DFT results

We ran r2SCAN on neutral interstitial C in Ba5InAl5 (space group P-6m2) (33-atom cell) and found that its greatest distance moved by any host atom is 0.356 Å.